| crystal | space group | case | method | computed band gap [eV] |
|---|---|---|---|---|
| LaMnSbO$_{6}$ | P312 | 3 GPa | HISS | 4.95 |